Computed values

r²SCAN gives FeNiSi [P-62m] an atomic volume of 11.5 A^3/atom.